DFT results

Sr₂ScIr₄Ge₃ in P-4m2, In_Ge center (4-fold site), 1 in every 12 substituted | HSE06 | density of states N(E) averaged over approximately EF ± 0.4 eV 0.261 states/eV per atom
Sn₂NiF₆ in P-3, ultrathin sheet, 1-layer | HISS | calculated energy gap 5.67 eV